Computed values

* Bi2ThLi2 in P-3m1, #164, pressurized to 1 GPa: HSE06 volume 28 Å³ per atom
* Sn2ZrHf2Se10 in P-3m1, #164, under biaxial strain of +1% in the (0001) plane: PET-MAD-S 1.6+D3(BJ) (machine-learned potential) volume 26 Å³ per atom
* Ga4Rh2Zr3 in P-6, #174, pressurized to 16 GPa: PBEsol volume 15 Å³ per atom
* CdZnIr4Mg6Si4 in Cm, #8: r2SCAN volume 16 Å³ per atom
* AlIrO4 in I41md, #109, pressurized to 10 GPa: r2SCAN volume 9 Å³ per atom
* Ni4Hf5Ge in P4/mmm, #123: PBEsol volume 16 Å³ per atom
* AuS2Cl in C2221, -0.5% uniaxial strain along [100]: PET-OMAD-S+D3(BJ) (machine-learned potential) (remark: doubtful: it relaxed to a cell whose proportions differ from the given one's by over 8%) volume 22 Å³ per atom
* AlV2C in R3m, #160: PBEsol volume 12 Å³ per atom